According to DFT (PBEsol), AgAl3 [I4/mmm, tetragonal] has a crystallographic density Dx of 4.767 g/cm³, a mean nearest-neighbour distance of 2.854 Å, a lattice parameter a of 4.038 Å, a c lattice constant of 8.067 Å and a ⟨d⟩ from the Ag site to its 12 NNs of 2.854 Å.